Formula  Space group  Case  Method  Remark  Result
Sr2SiO4  I4/mmm  -  HISS  -  computed energy gap 6.63 eV
BrCs3O4S  P-43m  -  MS2  doubtful  harmonic average of the effective mass of holes over crystal directions 8.125 m_0
B3N2P  I-4m2  +1.5% uniaxial strain along [100]  DFT-PBEsol  -  cell volume per atom 7.7 Å^3/atom
Ag2HgGeS2Se2  Fmm2  -  mBJ  -  computed energy gap 0.78 eV
CNRb  Pmmn  -  revPBE0  -  computed lowest direct bandgap 8.045 eV
YLuO3  R32  -  DFT-r2SCAN  without LO-TO splitting  maximum zone-center phonon frequency (no LO-TO splitting) 600 1/cm
Bi3BrO4  P4/mmm  -  DFT-HSE06  -  effective mass of electrons 0.28 m_0
LiLa2AuO2Se2  P-4m2  -  vdW-DF-C09  without LO-TO splitting  maximum zone-center phonon frequency (no LO-TO splitting) 446 1/cm